| Formula | Space group | Case | Method | Result |
|---|---|---|---|---|
| NbSe5V | C2, no. 5 | - | r²SCAN | density of states within about 0.4 eV of the Fermi level 0.371 states/eV per atom |
| MoPt2Si3Zr3 | Amm2, no. 38 | - | GGA-PBEsol | lowest optical phonon at the zone centre (negative if imaginary) 87.99 cm⁻¹ |
| Hg2ZnSeTe2 | Imm2 | at 3 GPa | GGA-PBEsol | volume 28.6 Å³ per atom |
| MoNi5 | P-62m, no. 189 | - | PET-OMat-S (machine-learned potential) | bulk modulus 216 GPa |